DFT results

Within MACE-MPA-0 (machine-learned potential), TaVTi4Ga2 (space group I4/mmm) (remark: doubtful: it relaxed to a cell whose proportions differ from the given one's by over 8%) is found to have a volume per atom of 15.9 Å^3/atom.

Tl2SbBi (space group I-42d) was studied in r²SCAN, where its formation energy from the elements equals 0.13 eV/atom.